Q: What does ωB97M-V/SMD//B3LYP-D4 give for the first intermediate formed when aqueous H3PO4 cleaves the Si-N bond of the silicon nitride model cluster Si(NH2)2F-NH2 (3 further explicit waters, etchant at 1 mol/L, associative path; at this point: adduct)?
A: The WBI of the Si–N bond to the leaving group is 0.42, the central Si atomic charge (IAO) is 1.81 e, the intrinsic atomic orbital (IAO) charge of the departing nitrogen is -0.77 e and the Wiberg bond index (WBI) for the new Si-O bond is 0.59.

Task: estimate the HSE06 result for interstitial C in monoclinic HfO2 (P21/c) (net spin 1 μB at charge +1 and 0 μB at charge 0) (remark: the host also self-traps holes; such energies were too low in their lab check).
Answer: vertical emission energy for radiative capture of a hole by the defect in charge state 0 2.18 eV and vertical hole photoionization energy of the defect in charge state +1 5.18 eV